rhombohedral CuGaOSe (space group R3m), P = 3 GPa by DFT-PBEsol => V/N 15.6 Å³/atom
rhombohedral ordered KTa0.5Nb0.5O3 (space group R3m), (11-20) in-plane biaxial strain of -3% by SevenNet-l3i5 (machine-learned potential) => strain energy 20.86 meV per atom, ⟨σ_∥⟩ (tension positive) -9.365 GPa